1. CdZn$_2$O$_3$ [Cmc2$_1$]: r2SCAN+rVV10 net spin moment 0.00 μ_B/atom
2. Ba3Au4Sb4 [Immm], (100) surface: r2SCAN+rVV10 surface energy 0.71 J/m2
3. ScFe$_4$Si$_2$ [Pnnm], (100) surface: DFT-r2SCAN surface energy 2.27 J/m2
4. TiNb$_{12}$Sn$_3$ [Pmmm]: DFT-r2SCAN ΔH$_f$ -0.19 eV atom⁻¹